DFT results

PBEsol run on RhAl [Pm-3m, No. 221], random distribution of W on the Rh sublattice, Rh-site fraction 6%, overall site fraction 2.8/100 finished: density = 8.42 g/cm3, ΔV/V0 vs. the defect-free crystal with equal site count (uncertainty ≥ 0.5 percentage points) = 1.1 %